First-principles data

With r²SCAN+rVV10, we obtain for the reaction GaCl3(g) → GaCl2* + Cl* (dissociative adsorption; GaCl2 goes to the As atom and Cl to the Ga atom) at two bonded surface atoms (bare Ga and bare As) on clean GaAs(111)A-2×2 (1.66 nm² cell) a Bader atomic charge Q(As) of the reacting atom in the transition-state structure of -0.69 e and a Bader atomic charge Q(Cl) of the reacting atom in the transition-state structure of -0.63 e.